Calculated properties

Sr3PO4N (Fmm2) (compare: mixture) was studied in DFT-PBEsol, where its volume V from the PBE functional revised for solids (PBEsol) equals 14.01 Å³ per atom and its energy of formation ΔEf (GGA-PBEsol) equals -2.538 eV atom⁻¹.
NaCl-type SnAs (compare: structure) was studied in DFT-PBEsol, where its volume V from the PBE functional revised for solids (PBEsol) equals 23.31 Å³ per atom and its energy of formation ΔEf (GGA-PBEsol) equals -0.087 eV atom⁻¹.
Within DFT-PBEsol, Lu2 Pd1 (I4/mmm) (compare: structure) is found to have a volume V from the PBE functional revised for solids (PBEsol) of 22.80 Å³ per atom and an energy of formation ΔEf (GGA-PBEsol) of -0.553 eV atom⁻¹.
Within DFT-PBEsol, Ba3 Nb8 O13 (I4/mmm) (compare: mixture) is found to have a volume V from the PBE functional revised for solids (PBEsol) of 13.59 Å³ per atom and an energy of formation ΔEf (GGA-PBEsol) of -2.545 eV atom⁻¹.